First-principles data

r²SCAN run on Cs₅BiMo₄O₁₆ (C2/c) finished: electrons per atom (filled shells, Cs 5p) = 5.9, band centre from the valence band top (filled shells, Cs 5p) = -6.04 eV, electrons per atom (filled shells, Bi 6s) = 1.8, band centre from the valence band top (filled shells, Bi 6s) = -7.71 eV, electrons per atom (filled shells, Bi 6p) = 1.2, band centre from the valence band top (filled shells, Bi 6p) = -3.56 eV
r²SCAN run on Ba₂Eu(AsO₄)₂ (R3̄m) finished: electrons per atom (filled shells, Ba 5p) = 5.9, band centre from the valence band top (filled shells, Ba 5p) = -14.82 eV, electrons per atom (filled shells, Eu 5d) = 0.7, band centre from the valence band top (filled shells, Eu 5d) = -6.58 eV, electrons per atom (filled shells, Eu 4f) = 7.0, band centre from the valence band top (filled shells, Eu 4f) = -0.09 eV
r2SCAN+rVV10 run on Cu₂MnSnTe₄ (I4̄2m) finished: electrons per atom (filled shells, Cu 3d) = 9.8, band centre from the valence band top (filled shells, Cu 3d) = -2.33 eV, electrons per atom (filled shells, Mn 3d) = 5.4, band centre from the valence band top (filled shells, Mn 3d) = -3.60 eV, electrons per atom (filled shells, Sn 5s) = 1.4, band centre from the valence band top (filled shells, Sn 5s) = -8.31 eV
r²SCAN run on Sr2HfO4 (I41/acd) finished: electrons per atom (filled shells, Hf 5d) = 1.8, band centre from the valence band top (filled shells, Hf 5d) = -2.68 eV, electrons per atom (filled shells, O 2p) = 5.2, band centre from the valence band top (filled shells, O 2p) = -1.44 eV
r2SCAN+rVV10 run on SrCa₂YSe₄ (P2/m) finished: electrons per atom (filled shells, Y 4d) = 2.0, electrons per atom (filled shells, Se 4p) = 5.2, band centre from the Fermi level (filled shells, Se 4p) = -4.48 eV
r²SCAN run on La₂In₃Si (Pmm2) finished: electrons per atom (filled shells, In 5p) = 2.2, band centre from the Fermi level (filled shells, In 5p) = -2.59 eV, electrons per atom (filled shells, Si 3p) = 2.9, band centre from the Fermi level (filled shells, Si 3p) = -2.85 eV
r²SCAN run on SrLa2ZnO5 (I4/mcm) finished: electrons per atom (filled shells, La 5d) = 1.2, band centre from the valence band top (filled shells, La 5d) = -2.30 eV, electrons per atom (filled shells, La 4f) = 0.2, band centre from the valence band top (filled shells, La 4f) = -1.40 eV, electrons per atom (filled shells, Zn 3d) = 9.9, band centre from the valence band top (filled shells, Zn 3d) = -4.78 eV
r2SCAN+rVV10 run on C₁₀H₈BrNO₃ (P2₁) finished: electrons per atom (filled shells, N 2p) = 2.5, band centre from the valence band top (filled shells, N 2p) = -7.09 eV, electrons per atom (filled shells, Br 4p) = 5.0, band centre from the valence band top (filled shells, Br 4p) = -2.50 eV
r2SCAN+rVV10 run on Ba3BiN (Pm-3m) finished: electrons per atom (filled shells, Ba 5p) = 6.0, band centre from the valence band top (filled shells, Ba 5p) = -13.67 eV, electrons per atom (filled shells, Bi 6s) = 1.8, band centre from the valence band top (filled shells, Bi 6s) = -10.18 eV, electrons per atom (filled shells, Bi 6p) = 4.8, band centre from the valence band top (filled shells, Bi 6p) = -1.70 eV
r²SCAN run on La₅PtGa₂ (Pbam) finished: electrons per atom (filled shells, Ga 4s) = 1.2, band centre from the Fermi level (filled shells, Ga 4s) = -5.64 eV, electrons per atom (filled shells, Ga 4p) = 2.2, band centre from the Fermi level (filled shells, Ga 4p) = -1.04 eV
r2SCAN+U run on BaMo(AsO4)2 (P-3) finished: electrons per atom (filled shells, As 4p) = 1.2, band centre from the valence band top (filled shells, As 4p) = -5.57 eV, electrons per atom (filled shells, O 2p) = 5.0, band centre from the valence band top (filled shells, O 2p) = -3.33 eV
r2SCAN+rVV10 run on BaCu₂SiSe₃S (P1) finished: electrons per atom (filled shells, Ba 5p) = 6.0, band centre from the valence band top (filled shells, Ba 5p) = -13.33 eV, electrons per atom (filled shells, Cu 3d) = 9.8, band centre from the valence band top (filled shells, Cu 3d) = -2.00 eV, electrons per atom (filled shells, Si 3p) = 2.3, electrons per atom (filled shells, Se 4p) = 4.8